| compound | symmetry | system | method | remark | density of electronic states g(E) within roughly 0.4 eV on either side of the Fermi level [states/eV per atom] |
|---|---|---|---|---|---|
| VNbTa4N6 | P-6, hexagonal | - | rSCAN | - | 0.179 |
| NaCl-type aluminum arsenide | - | Zn_{Al} center, with 12.5% zinc | LDA (VWN) | doubtful: the k-mesh, or the interpolation on it, may be too coarse | 0.413 |